Computed values

r²SCAN shifted to the HSE06 gap predicts that Ta3InO9 [#62] has a refractive index n along [100] at λ = 589 nm of 2.29, a refractive index n along [010] at λ = 589 nm of 2.32 and a refractive index n in the crystallographic c direction at λ = 589 nm of 2.22.
r²SCAN+rVV10 shifted to the HSE06 gap predicts that Ag3OsBr2Cl6 [C2/m] has a refractive index at 589 nm for light polarized at 13° to a of 0.95, a refractive index n along [010] at λ = 589 nm of 2.19 and a n at 589 nm along the indicatrix axis 17° from the crystallographic c axis of 2.23.
r²SCAN shifted to the HSE06 gap predicts that KH4Cl5 [#88] has a n(E ⊥ c) at 589 nm of 1.54 and a refractive index n in the crystallographic c direction at λ = 589 nm of 1.52.
r²SCAN+rVV10 shifted to the HSE06 gap predicts that SrHPO3·H2O [#14] has a refractive index n along [010] at λ = 589 nm of 1.59, a refractive index at 589 nm for light polarized at 11° to a of 1.61 and a n at 589 nm along the indicatrix axis 29° from the crystallographic c axis of 1.62.
r²SCAN shifted to the HSE06 gap gives ScAgS2 [#156] a n(E ⊥ c) at 589 nm of 2.77 and a refractive index n in the crystallographic c direction at λ = 589 nm of 2.89.
r²SCAN shifted to the HSE06 gap predicts that NbLa2CaO6 [#148] has a n(E ⊥ c) at 589 nm of 2.80 and a refractive index n in the crystallographic c direction at λ = 589 nm of 3.12.
r²SCAN shifted to the HSE06 gap gives BaEuCu2S2F2 [P4mm] a n(E ⊥ c) at 589 nm of 2.42 and a refractive index n in the crystallographic c direction at λ = 589 nm of 2.25.
r²SCAN+rVV10 shifted to the HSE06 gap predicts that CH2O2·HF [#62] has a refractive index n along [100] at λ = 589 nm of 1.50, a refractive index n along [010] at λ = 589 nm of 1.36 and a refractive index n in the crystallographic c direction at λ = 589 nm of 1.58.
r²SCAN shifted to the HSE06 gap predicts that OsMgO4 [#65] has a refractive index n along [100] at λ = 589 nm of 2.75, a refractive index n along [010] at λ = 589 nm of 2.03 and a refractive index n in the crystallographic c direction at λ = 589 nm of 2.64.
r²SCAN shifted to the HSE06 gap gives ErHoNa2S4 [#10] a refractive index along c* at a wavelength of 589 nm of 2.22, a refractive index n along [100] at λ = 589 nm of 2.36 and a refractive index n along [010] at λ = 589 nm of 2.36.
r²SCAN shifted to the HSE06 gap predicts that Er4Si2O7S3 [I41/amd] has a n(E ⊥ c) at 589 nm of 2.22 and a refractive index n in the crystallographic c direction at λ = 589 nm of 2.23.
r²SCAN+U shifted to the HSE06 gap gives WLaBa2O6 [#14] a refractive index along c* at a wavelength of 589 nm of 1.95, a refractive index n along [010] at λ = 589 nm of 2.09 and a refractive index n along [100] at λ = 589 nm of 2.12.
r²SCAN+U shifted to the HSE06 gap predicts that CrInTeO6 [#163] has a n(E ⊥ c) at 589 nm of 2.10 and a refractive index n in the crystallographic c direction at λ = 589 nm of 1.98.
r²SCAN+U shifted to the HSE06 gap predicts that BaCoC2O6 [#2] has a refractive index along c* at a wavelength of 589 nm of 1.60, a refractive index at 589 nm for light polarized at 50° to a of 1.78 and a refractive index at 589 nm in a direction 20° from the b axis of 1.79.
r²SCAN+U shifted to the HSE06 gap predicts that MnMgCaO4F [#15] has a n (λ = 589 nm, E nearly ⊥ bc) of 1.92, a n at 589 nm along the indicatrix axis 4° from the crystallographic c axis of 1.96 and a refractive index n along [010] at λ = 589 nm of 1.99.
r²SCAN+rVV10 shifted to the HSE06 gap gives SnS (tin(II) sulfide) [#129] a n(E ⊥ c) at 589 nm of 5.01 and a refractive index n in the crystallographic c direction at λ = 589 nm of 3.60. When SnS (orthorhombic) is measured, the refractive index is 3.6 (single crystal, infrared, extrapolated to zero wavelength, excluding lattice and free-carrier parts, infrared reflection).
r²SCAN shifted to the HSE06 gap gives SnCrKS4 [#6] a refractive index along c* at a wavelength of 589 nm of 2.33, a refractive index n along [010] at λ = 589 nm of 2.73 and a refractive index n along [100] at λ = 589 nm of 2.76.
r²SCAN+rVV10 shifted to the HSE06 gap predicts that NpSr2Rb3Te6 [#12] has a refractive index at 589 nm for light polarized at 5° to a of 1.82, a refractive index n along [010] at λ = 589 nm of 2.31 and a refractive index at 589 nm nearly normal to the ab plane of 2.70.
r²SCAN shifted to the HSE06 gap predicts that Sn2K2Ge2O7 [#164] has a n(E ⊥ c) at 589 nm of 2.02 and a refractive index n in the crystallographic c direction at λ = 589 nm of 1.87.
r²SCAN+U+rVV10 shifted to the HSE06 gap gives Mn2VCl6 [C2/m] a n at 589 nm along the indicatrix axis 35° from the crystallographic c axis of 1.83, a refractive index n along [010] at λ = 589 nm of 1.89 and a refractive index at 589 nm for light polarized at 47° to a of 1.90.
r²SCAN+rVV10 shifted to the HSE06 gap predicts that rhombohedral caesium germanium chloride has a n(E ⊥ c) at 589 nm of 2.18 and a refractive index n in the crystallographic c direction at λ = 589 nm of 2.13.
r²SCAN+rVV10 shifted to the HSE06 gap gives Pb3S2Cl2 [#12] a refractive index at 589 nm for light polarized at 12° to a of 2.41, a refractive index n along [010] at λ = 589 nm of 2.56 and a n at 589 nm along the indicatrix axis 30° from the crystallographic c axis of 2.83.
r²SCAN+rVV10 shifted to the HSE06 gap predicts that CdNaBr3 [#148] has a n(E ⊥ c) at 589 nm of 1.91 and a refractive index n in the crystallographic c direction at λ = 589 nm of 1.90.
r²SCAN shifted to the HSE06 gap predicts that Sr3C3Te [P-6m2] has a n(E ⊥ c) at 589 nm of 2.31 and a refractive index n in the crystallographic c direction at λ = 589 nm of 3.39.